DFT results

Compound & Case & Theory & Remark & Result \\
\hline
*SiH$_3$CH$_3$ decomposition to *CH$_3$ + *SiH$_3$ over the Si-terminated (10$\bar{1}$2) facet of NbSi$_2$ already covered by 9.1 Cl adatoms per nm² & 1.53 nm² cell & rev-vdW-DF2 & this method missed its lab check on clean surfaces' barriers; the surface itself rearranges; an adsorbed state may be short-lived; the layer has a lower arrangement that the search missed; the layer rearranges into a lower form than its reference; the search may have missed a lower arrangement of the layer; may include a further rebuilding of the surface; only an estimate, as no saddle converged & activation energy (E$_a$) relative to the adsorbed reactant state 1.42 eV \\
clean bixbyite Y$_2$O$_3$(111) surface & reacted MoF6 (split into F5Mo (on O and Y) and F (on Y)), coverage 0.52 per nm² & r²SCAN on r²SCAN+rVV10 geometries & other products may be lower & vacuum level with the adsorbate relative to that of the adsorbate-free surface 0.50 eV \\